* aqueous [Y(C2H7O7P2)(H2O)6]²⁺, square antiprismatic, singlet, ligand bound by 2 phosphoryl O, protonated at alcohol O and phosphoryl O ×3; ligand, in any protonation state: 1-hydroxyethane-1,1-diphosphonate: B3LYP-D4/C-PCM with no outer waters shortest Y–O bond length to the ligand's phosphoryl O atoms 2.276 Å, longest bond length from Y to the ligand's phosphoryl O 2.341 Å, min. Y–water bond length 2.418 Å, longest Y–O(H2O) bond 2.426 Å